When an ordered substitutional alloy with B occupying 1/8 of the Al sites in AlN (#186) (WZ structure, P3m1 Al7BN8 cell, charge state q = 0) is calculated with r2SCAN (remark: good to about 1 Å³), the volume change per B atom (from the pure host) is -9.6 Å³.
We ran r2SCAN+rVV10 on the reaction N-Si(SiCl3)Cl2* + NH2 → N-Si(SiCl3)Cl(NH2)* + Cl (ligand's substitution by a radical; following N-H* + Si2Cl6 → N-Si(SiCl3)Cl2* + HCl; the grafted Si is bonded to one NH of the surface; SiCl3 = trichlorosilyl) on β-Si3N4(0001) with respective NH2 and NH surface densities of 6.0 and 6.0 nm⁻² (periodic cell with a 1.50 nm² cross section) and found that its Hirshfeld charge of the reacting Cl atom (at the transition state) is -0.10 e, its Hirshfeld charge of the reacting N atom (at the transition state) is -0.15 e, its highest occupied level of the slab (after the step, with any gaseous product gone, relative to vacuum) is -4.92 eV, its lowest unoccupied level of the slab (after the step, with any gaseous product gone, relative to vacuum) is -1.33 eV and its change in the cell's outward dipole (after the step, with any gaseous product gone, from the surface before the step) is 0.03 e Å.
When a 6-atom Ni cluster on Pt(111) (lowest form found, unreacted with the surface) is calculated with r2SCAN+rVV10 (remark: this method missed its lab check; the program warned about an electronic state), the binding energy per atom against isolated adatoms (positive if bound) is 0.27 eV, the energy to detach one atom as an isolated adatom is 0.53 eV, the energy per atom relative to the bulk metal is 0.40 eV, the binding energy per atom against free atoms (positive if bound) is 4.45 eV, the energy to split into adsorbed clusters of 4 and 2 atoms is 1.12 eV and the energy to split into adsorbed clusters of 3 and 3 atoms is 0.65 eV.
We ran HSE06 on a near-interfacial O_i defect in a heterostructure of a-Al2O3 on bixbyite In2O3(001) (7.5 Å into the bixbyite In2O3 from interface 1, bonded to 1 In + 2 O at charge +2, bonded to 4 In at charge -2) (remark: one site in one model; shallow levels aren't counted; the defect moves or rebonds away from this site; its depth differs with its charge) and found that its stable charge with the Fermi level at the VBM of bixbyite In2O3 is 2 e and its stable charge with the Fermi level at the CBM of bixbyite In2O3 is -2 e.
When the gas-phase conversion of IrCl3 to Ir(OOH)Cl2 via protonolysis by H2O2 with release of HCl is calculated with ωB97X-D3(BJ) (remark: a ground state's spin is unsure), the Ir-O distance (new bond in the first product) is 1.92 Å, the Ir-O Mayer bond order (new bond in the first product) is 1.16 and the Hirshfeld charge on the Ir in the first product is 0.27 e.
We ran r2SCAN+rVV10//rev-vdW-DF2 on HCOOH adsorbed on Mo(321) precovered with 1.8 acac per nm² (1.67 nm² cell, acac: acetylacetonate) (remark: the same calculation in rev-vdW-DF2 missed its lab check on clean surfaces; the layer has a lower arrangement that the search missed; the clean surface's cell may differ in width) and found that its change in adsorption energy from the clean surface (positive if weaker) is -0.02 eV.
We ran r2SCAN on vanadium (V, which isn't a vacancy) on Nb's site in B-Nb2O5 (C2/c) and found that its unpaired electrons (charge 0) is 0.0, its unpaired electrons (charge -1) is 1, its unpaired electrons (charge -2) is 2, its unpaired electrons (charge -3) is 3, its local moment on the V atom (charge -1, in its PAW sphere) is 0.95 μB and its local moment on the V atom (charge -2, in its PAW sphere) is 1.62 μB.
When Zr–O bond cleavage in ZrF3-OZr(OH)3 (a cluster model of ZrO2) by H3PO4 in aqueous solution (plus 3 explicit H2O, etchant conc. 1 M, route beginning with attachment of the incoming group to the metal) is calculated with ωB97M-V/SMD//B3LYP-D4 (remark: this method missed its lab check; the metal has fewer neighbors than in many solids, so may react far more easily than its film; the metal may hold too few waters; ωB97M-V's barriers on metals are below measured ones; forms with a further bridge, which can be much lower, were left out), the Gibbs energy barrier at 25 °C (largest rise from the reactants or any minimum reached first) is 43.6 kJ/mol and the log10 of the Eyring rate per bond in s⁻¹ (25 °C, 1 mol/L of etchant) is 5.2.
When the etch step (*C)3CH + CH3(g) → (*C)3C• + CH4(g) (CH3• taking H) on 1 ML H on diamond(111), i.e. one H atom per top-layer C atom (periodic slab with a lateral area of 0.88 nm²) is calculated with RPBE//r2SCAN+rVV10 (remark: r2SCAN+rVV10 missed its lab check on barriers; semilocal DFT tends to lower or remove radicals' barriers), the activation barrier (from the adsorbed state) is 0.46 eV, the transition-state energy (relative to the separated reactants) is 0.48 eV and the reverse barrier (from the adsorbed products) is 0.88 eV.
We ran r2SCAN+rVV10 on the reaction Zn (adatom) + Al (top layer) → Zn (top layer) + Al (adatom) (incorporation of an adatom) on bare AlAs (110) surface (periodic cell with a 1.36 nm² cross section) (remark: its k-points omit Γ, so the gap may be too wide) and found that its calculated gap of the thin slab with its surface states (with Zn as an adatom) is 1.62 eV and its calculated gap of the thin slab with its surface states (with Zn in the top layer, and the Al atom that it displaced as an adatom nearby) is 1.72 eV.
When Cr incorporated on the Sn sublattice in rutile SnO2 (#136) (charge +1, spin 1/2, about D2h symmetry, nucleus: Sn with 6 O at 2.05 to 2.15 Å, 3.69 Å from the atom with the most spin, mean of 4 alike) is calculated with r2SCAN on HSE06 geometries (remark: the ground state is unsure), the net spin on the atom (in its Voronoi cell) is 0.001 electrons.
When Rh incorporated on the Ge sublattice in argutite (GeO2) (charge 0, spin 1/2, about D2h symmetry, nucleus: Ge with 6 O at 1.88 to 1.91 Å, 3.44 Å from the atom with the most spin, mean of 4 alike) is calculated with PBEsol on HSE06 geometries, the quadrupole coupling eQVzz/h of ⁷³Ge is 14.1 MHz and the net spin on the atom (in its Voronoi cell) is 0.000 electrons.
When a Zn atom (bonded to 4 O; 2.27 Å from the defect) at interstitial H (charge +1; as a hydroxyl; nearest metals Zn at 2.3 Å, Ga at 2.3 Å, Zn at 2.8 Å, Ga at 2.9 Å and Ga at 3.0 Å) in a-InGaZnO (In:Ga:Zn = 1:3:2) is calculated with HSE06 on r2SCAN geometries (remark: such values missed their lab check; a learned potential made the glass; includes a lasting rearrangement of the glass), the quadrupole coupling C_Q of ⁶⁷Zn is 13.1 MHz.
When the etch step *Zr + *OH + HI(g) → *Zr-I + H2O(g) (HI turning OH into H2O) on hydroxylated monoclinic ZrO2(001), with 7.5 bridging OH per nm² (1.07 nm² cell) is calculated with rev-vdW-DF2//r2SCAN+rVV10 (remark: not checked against measurements; a barrierless path may exist), the activation barrier (from the adsorbed state) is 0.08 eV, the transition-state energy (relative to the separated reactants) is -0.33 eV, the reverse barrier (from the adsorbed products) is 0.57 eV and the overall barrier (largest rise from any state to a later one, desorption included) is 1.04 eV.
When a Ga atom (bonded to 4 O; 2.63 Å from the defect) at an O vacancy holding one H (charge +1; as H on metal; the missing O was bonded to 3 Ga; nearest metals Ga at 1.6 Å, Ga at 2.8 Å, Ga at 3.0 Å, Ga at 3.1 Å and Ga at 3.3 Å) in amorphous Ga2O3 (a-Ga2O3) is calculated with r2SCAN (remark: such values missed their lab check; a learned potential made the glass), the quadrupole coupling C_Q of ⁷¹Ga is 17.1 MHz and the field-gradient asymmetry η is 0.83.
We ran RPBE on diffusion of Re along the (10-11)[1-210] symmetric tilt GB in hcp Ru (remark: the same calculation in r2SCAN missed its lab check) and found that its migration barrier of the pair of substitutional Re and a vacancy on Ru sites (along [1-210]) is 1.84 eV and its migration barrier of the pair of substitutional Re and a vacancy on Ru sites (along [10-1-2]) is 2.42 eV.
When the reaction MoBr4(g) + 3/2 Si2H6(g) → MoSi2(s) + SiBr4(g) + 9/2 H2(g) is calculated with CCSD(T) with measured sublimation enthalpies and rev-vdW-DF2's formation energy of the solid, the reaction enthalpy at 298 K is -5.35 eV.
When a Ti atom (bonded to 3 O at 2.17 to 2.39 Å, 2 Al at 2.59 to 3.01 Å and 1 Ti at 3.33 Å; 3.2 Å from the defect's centre; 1.0 Å outside the electrode's outer plane) at F on C's site (2.1 Å into the electrode from the electrode's outer plane) in a stack of monoclinic-phase HfO2(001) capacitor with Ti3AlC(001) electrodes is calculated with LAK ΔSCF on r2SCAN geometries (remark: atoms' shifts narrowly missed their lab check; one small model of the interface; includes a wider rearrangement of the stack; the stack's own moments are left out), the core-level Ti 2p binding-energy shift (relative to the same atom without the defect) is 0.00 eV.
When a surface Hf atom (bonded to 5 O and N, and to O of the adsorbate; 1.2 Å below the adsorbate-free surface's top heavy atom) beside reacted CoCp(CO)2 (turned into C7H7CoNO2 (with NH2 from the slab, on Hf)) on aminated (001)-oriented monoclinic HfO2 with surface densities of 3.8 nm⁻² for bridging NH2 and 3.8 nm⁻² for bridging OH (adsorption density 0.95 nm⁻²) is calculated with PBEsol ΔSCF on r2SCAN+rVV10 geometries (remark: its lab check passed, but had no case like this; the surface is metastable, as it has a lower form; its calibration, in a metal, may not carry over; other products may be lower; less sure, as electrons probably drifted into a level that the hole pulls down; less sure for a transition metal in a compound), the core-level Hf 4f7/2 binding energy (from the vacuum level of the adsorbate-free surface, calibrated to one measured line) is 20.30 eV.
We ran LC-ωPBE-D3(BJ)/SMD//B3LYP-D4 with no outer waters and a literature proton hydration energy on the loss of H⁺ from [Sc(C2HO4)(H2O)5]²⁺ to form [Sc(C2O4)(H2O)5]⁺ in aqueous solution (ligand, in any protonation state: oxalate) (remark: the same calculation in ωB97M-V/SMD missed its lab check; the method's mean absolute error on like measurements is 4.1 log units) and found that its pKa at 25 °C is -3.6.
When gas-phase ligand exchange between BH(CH3)2 and AlH3 to form BH2CH3 and AlH2(CH3) is calculated with collision-limit rate theory on r2SCAN-D4//ωB97X-D3(BJ) (remark: not checked against measurements; no saddle was found, and the real rate may be far lower; the pair may be trapped as a complex), the log10 of an upper bound on the rate constant in cm³ molecule⁻¹ s⁻¹ (100 °C, high-pressure limit) is -9.8, the log10 of an upper bound on the rate constant in cm³ molecule⁻¹ s⁻¹ (200 °C, high-pressure limit) is -9.6, the log10 of an upper bound on the rate constant in cm³ molecule⁻¹ s⁻¹ (300 °C, high-pressure limit) is -9.4 and the log10 of an upper bound on the rate constant in cm³ molecule⁻¹ s⁻¹ (400 °C, high-pressure limit) is -9.3.
When the Ga–Mg complex (Ga_Al–Mg_Al) in α-Al2O3 (charge +2, spin 3/2, about C1 symmetry, nucleus: Mg with 6 O at 1.89 to 2.22 Å, part of the defect, 3.25 Å from the atom with the most spin) is calculated with PBEsol on HSE06 geometries, the quadrupole coupling eQVzz/h of ²⁵Mg is 14.2 MHz and the net spin on the atom (in its Voronoi cell) is -0.001 electrons.
We ran ωB97M-V/C-PCM//B3LYP-D4 on the aqueous Ge(SiH3)(OH)2-SiH3 + OH⁻ reaction (Ge–Si cleavage, SiGe cluster model) (no additional explicit waters, 1 M etchant, associative pathway) (remark: this method missed its lab check; with so few waters the barrier may be far off; ωB97M-V's barriers for Ge and SiGe are far above those from measured etch rates) and found that its Gibbs energy barrier at 25 °C (largest rise from the reactants or any minimum reached first) is 43.3 kJ/mol and its log10 of the Eyring rate per bond in s⁻¹ (25 °C, 1 mol/L of etchant) is 5.2.
When Sn-for-W substitution in amorphous W39Si23N38 (sample mean, one value per site) is calculated with RPBE on r2SCAN geometries (remark: not checked against measurements; a learned potential made the glass; some hops end in hardly any well; only 1 site gave a value; sites were chosen for an easy hop of the host's atom), the activation energy of the vacancy hop relative to W's own (barrier difference less binding) is -0.08 eV.
We ran PBEsol at r2SCAN's lattice on the Ge–H complex (Ge_La–H_i) in hexagonal La2O3 (#164) (charge +2, C1 symmetry, local vibrational mode: the 2nd highest of 3 found about its light atoms, a bend or wag of H across its bond to O) and found that its harmonic wavenumber is 941 cm-1.
We ran LDA on r2SCAN+rVV10 geometries on a free-standing wurtzite (P6_3mc) ZnO(0001) slab with 7 cation layers (2×2 surface cell, positive face with 2 OH⁻ added, negative face with 2 H⁺ added, 1 Ca replacing Zn per 36 Å² cell, located in the negative face's outermost cation layer) (remark: not checked against measurements; sensitive to the arrangement of H) and found that its change on doping in the vacuum-level step (polarization's positive face minus polarization's negative face) is 0.03 eV.
We ran r2SCAN + Landauer transport on H solutes at the symmetric Σ3 (111)[1-10] tilt boundary in bcc W (interstitially segregated, 1.44 solute atoms per square nanometre) (remark: this method missed its lab check on pure metals' clean boundaries; may not be converged) and found that its specific resistance added to the clean boundary's is 0.030 fΩ m², its specific resistance is 1.50 fΩ m², its mean electron reflection probability is 56.0 % and its Landauer conductance per area is 0.3726 ×10¹⁵ S/m².
We ran r2SCAN+rVV10 on RuO4/Ge(100)-(2×1)-H (one H bonded to each dimer atom) (adsorbed as the whole molecule, 0.78 per square nanometre) (remark: the gap nearly closes, so it's sensitive to the cell and method; at best metastable, as a reacted form is lower in r2SCAN+rVV10) and found that its deformation energy of the surface is 0.05 eV, its deformation energy of the adsorbate is 0.04 eV, its interaction energy of the deformed adsorbate and surface is -0.68 eV, its nonlocal dispersion term of the adsorption energy is -0.35 eV, its zero-point energy change on adsorption is 0.00 eV and its highest harmonic wavenumber of the adsorbate is 954 cm-1.
When an O atom (neighbours In at 2.11 Å (which has 5 O), In at 2.20 Å (5 O), In at 2.21 Å (5 O), In at 2.30 Å (4 O); 2.7 Å from the defect) at an O vacancy (charge 0; the missing O was bonded to 4 In; nearest metals In at 1.5 Å, In at 1.9 Å, In at 2.4 Å, In at 2.6 Å and In at 3.7 Å) in a-InGaZnO (In:Ga:Zn = 10:1:1) is calculated with r2SCAN with half a core hole (remark: such values missed their lab check; a learned potential made the glass; includes a lasting rearrangement of the glass), the shift of the onset of the O K-edge absorption (relative to the same atom without the defect) is -0.47 eV and the shift of the centroid of the O K-edge absorption (relative to the same atom without the defect) is -0.30 eV.
When a free-standing 1.47 nm diameter [100] nanowire of OsAl (Pm-3m) (38 atoms per repeat, as Al19Os19, 300 K, current along the wire) is calculated with PBEsol on rescaled r2SCAN geometries (remark: not checked against measurements; functionals differ widely on its moments), the ballistic conductance is 18.2 G₀, the ballistic conductance per cross-sectional area is 0.827 ×10¹⁵ S/m², the ratio to the bulk's ballistic conductance per area is 0.653, the ratio to the bulk's conductivity (at the same constant relaxation time) is 0.428 and the share of the ballistic conductance in the majority spin channel is 51 %.
When SiHI2 on the Ni-terminated (100) surface of δ-Ni2Si (axes b < a < c) bearing 15.3 Si atoms per nm² (simulation cell of 1.05 nm² in the surface plane) is calculated with optB88-vdW//rev-vdW-DF2 (remark: the same calculation in rev-vdW-DF2 missed its lab check on clean surfaces), the formation energy (against HI(g), SiH4(g) and H2(g)) is -2.58 eV.
When a Zn atom (bonded to 3 O; to 4 O without the defect; 1.63 Å from the defect) at an O vacancy (charge 0; the missing O was bonded to 1 In, 1 Ga and 2 Zn; nearest metals Ga at 1.4 Å, Zn at 1.6 Å, Zn at 1.7 Å, In at 2.7 Å and Zn at 3.3 Å) in amorphous In-Ga-Zn oxide (In:Ga:Zn = 5:1:6) is calculated with r2SCAN (remark: such values missed their lab check; a learned potential made the glass), the quadrupole coupling C_Q of ⁶⁷Zn is 17.6 MHz and the field-gradient asymmetry η is 0.49.